Within r2SCAN-L, Sr2Mn2OSe2F2 (space group I4/mmm, no. 139) (at 12 GPa) is found to have a magnetic moment of 1.1 μB per atom. MnCoPtNi (space group Pmmm) (+1.5% biaxial strain in the (001) plane) was studied in optB86b-vdW, where its magnetic moment equals 1.1 μB per atom.